First-principles data

Q: What does hybrid DFT (HSE06) give for CdGa4P4S in R3m?
A: The calculated minimum direct energy gap is 2.36 eV and the calculated band gap including spin-orbit coupling is 2.33 eV.

Task: estimate the hybrid DFT (HSE06) result for cadmium manganite in I4₁/amd.
Answer: calculated bandgap energy 2.87 eV